First-principles data

PBEsol+U run on EuCrTeO6 (space group P-31c) finished: ion-clamped dielectric constant = 4.51, ε0 − ε∞ = 9.26, refractive index = 2.12, optical anisotropy Δn = 0.162, R (below Eg) = 0.130, αe = 14.6 Å³ per formula unit
r2SCAN and r2SCAN+rVV10 run on Bi3InS6 (space group Cmc21) finished: ion-clamped dielectric constant = 11.2, ε0 − ε∞ = 77.6, refractive index = 3.35, optical anisotropy Δn = 0.089, R (below Eg) = 0.292, αe = 46.5 Å³ per formula unit
HSE06 run on MnBPO (space group Pmc21) finished: ion-clamped dielectric constant = 8.01, refractive index = 2.83, optical anisotropy Δn = 0.063, R (below Eg) = 0.228, αe = 8.34 Å³ per formula unit
r2SCAN and r2SCAN+rVV10 run on InSb3Se6 (space group P21/m) finished: ion-clamped dielectric constant = 12.7, ε0 − ε∞ = 22.5, refractive index = 3.56, optical anisotropy Δn = 0.646, R (below Eg) = 0.315, αe = 52.3 Å³ per formula unit